Simulation summary

Formula; Symmetry; System; Functional; Remark; Result
In2Al5GaB2P10; Cm; -; PBEsol; -; mixing energy relative to InGa3BP5 and InAl3BP5 in the R3m structure 0.430 meV atom⁻¹
ThCr2Si2-type Fe2Ge2Np; -; -; TASK; -; magnetic moment per atom 1.81 Bohr magnetons per atom
As2CaFeNi; -; slab model of the (100) surface, ~8 Å thick, outermost As replaced by Bi; HSE06; -; "density of states within about 0.2 eV of the Fermi energy 0.268 states/eV per atom; spin polarization near the Fermi level 2.68 %; maximum local spin moment 3.031 Bohr magnetons"
IrCuAl2; Fm-3m; Ga substituting for Al, 1 in 16; PBEsol; -; density of states within about 0.4 eV of the Fermi energy 0.375 states/eV per atom
CuNb2O6 (100) surface; P-1, no. 2; 3.6-Å-thick slab; HLE16; not the ground state; electron affinity (EA) 7.92 eV
LaCo2Ga5; Immm; (010) surface, 6.8 Å film; PBEsol; -; surface energy σ 1.43 J/m2
Cr5InV6; Immm, no. 71; -; vdW-DF3-opt2; -; density of states within about 0.4 eV of the Fermi energy 0.914 states/eV per atom
Ba3MoO6; C2/m, no. 12; -; PBEsol; -; "polycrystalline transverse sound velocity 1.887 km s⁻¹; θD from elastic constants 249.9 K"
Au12CuIn3; Amm2, no. 38; neutral vacant gold site (site 5 of 7), supercell size: 32 atoms; HSE06; -; density of states within about 0.4 eV of the Fermi energy 0.271 states/eV per atom
Rh7Ti; Fm-3m, no. 225; -; TASK; -; density of states within about 0.4 eV of the Fermi energy 0.930 states/eV per atom
CoPt2; I4/mmm; -; LDA+SOC; -; "density of states within about 0.2 eV of the Fermi energy 1.081 states/eV per atom; maximum local spin moment 1.838 Bohr magnetons; highest atom-resolved orbital moment mL in absolute value 0.060 Bohr magnetons"
ordered ZnIn1.5Al0.5O4; R-3m, no. 166; -; DD-r2SCANH; -; "computed maximum gap around the Fermi energy 4.475 eV; computed E_LUMO − E_HOMO 4.475 eV"
AuN2SbTi4; P-6m2, no. 187; neutral vacant nitrogen site, pure-element reservoirs, 32-atom supercell; PET-MAD-S 1.6 (machine-learned potential); -; E_form 4.39 eV
AgGeP3Si; Cm, no. 8; iron-for-germanium substitution, with 16.7% iron; PBEsol; -; "density of states within about 0.4 eV of the Fermi energy 0.205 states/eV per atom; spin polarization near the Fermi level -1.94 %; net spin magnetization integrated over the cell 1.149 Bohr magnetons; maximum local spin moment 0.800 Bohr magnetons"
In2Po5; C2/m; sheet, 1 layer; HSE06+D3; -; IP 4.98 eV
B2NP (100) surface; Pmn21, no. 31; 7.2-Å-thick slab; HISS; -; computed VBM–CBM gap 2.90 eV
SiZr2; I4/mcm, no. 140; -; r2SCAN+rVV10; -; density of states within about 0.4 eV of the Fermi energy 0.518 states/eV per atom
Sr2MnO3Cl; P4/nmm; (100) surface, 9.6 Å film; LDA; -; "density of states within about 0.2 eV of the Fermi energy 0.153 states/eV per atom; spin polarization near the Fermi level 100 %; maximum local spin moment 3.561 Bohr magnetons"
TiVCSi; Pmm2; neutral V vacancy (12-fold site), 32-atom cell, from the pure elements; PBEsol; -; E_form 2.66 eV
Fe8MnPd3; Pmmm, no. 47; -; PBEsol+DMFT; -; "highest long-lived on-site d-electron moment in the paramagnetic (PM) phase 3.586 Bohr magnetons; instantaneous d-shell moment (maximum over sites) 3.738 Bohr magnetons"
AlGa6In5O18; P1, no. 1; -; PBEsol; -; "absorption edge at α = 10 μm⁻¹ 3.335 eV; reflectivity R(λ = 589 nm) 11.62 %; index of refraction n for 589 nm light 2.034; imaginary part of the refractive index at 589 nm 0.007; index of refraction n for 193 nm light 1.859; imaginary part of the refractive index at 193 nm 0.552"
Ca2In2Bi3; C2/m; (001) surface, 10.5 Å film; r²SCAN; -; density of states within about 0.2 eV of the Fermi energy 0.388 states/eV per atom
HfSe3TeV; Cm, no. 8; ultrathin sheet, number of layers: 2; HSE06+D3(BJ); doubtful; work function 5.75 eV
ordered Mg0.2Hg0.8Se0.2Te0.8 (100) surface; Imm2, no. 44; 9.1-Å-thick slab; LDA; doubtful: it includes the strain energy of another functional's geometry; surface energy σ 0.29 J/m2
Ge3Si10Sn; R3m, no. 160; carbon-for-silicon substitution (site 7 of 10), sublattice concentration 1/30; r²SCAN; -; "a-axis lattice constant 3.891 Å; cell length c 67.15 Å; mean distance between the dopant and its 4 nearest neighbours 2.031 Å; volume change per atom -2.752 %"
In2MgSr2; P4/mbm, no. 127; tin-for-indium substitution, sublattice concentration 1/12; PBEsol; -; substitution energy E_sub -0.60 eV
Au2MgPd3; Cmmm, no. 65; -; r²SCAN; -; "theoretical density 12.76 g/cm3; ⟨dNN⟩ 2.745 Å; a-axis lattice constant 4.137 Å; unit-cell edge length b 12.39 Å; cell length c 7.486 Å; average distance between Mg and its 12 nearest neighbours 2.809 Å"
Mg4LaCu; P-62m; Ag substituting for Mg (next to 2 Cu, 2 La and 8 Mg), 1 in 24; MACE-MPA-0 (machine-learned potential); -; substitution energy E_sub -0.23 eV
ordered Ba1.5Sr0.5HfSe4; Pm, no. 6; -; SOGGA11-X; doubtful: it includes the strain energy of another functional's geometry; mixing energy relative to Ba2HfSe4 and Sr2HfSe4 in the P21/m structure 0.090 meV atom⁻¹
ordered Zr0.5Ti0.5Te3; P-1, no. 2; -; HSE06+D3(BJ); doubtful: it includes the strain energy of another functional's geometry; ΔHf -0.71 eV/atom
ordered In0.4Al0.6P0.4As0.6; C2, no. 5; neutral arsenic-on-aluminum antisite (site 2 of 2), pure-element reservoirs, 30-atom supercell; PBEsol; -; E_form 2.36 eV
Ti4NbGa3; I4/mmm; (100) surface, 8.7 Å film; r²SCAN; -; "⟨dNN⟩ 2.675 Å; geometric slab thickness excluding atomic radii 7.073 Å; shortest interatomic distance 2.638 Å"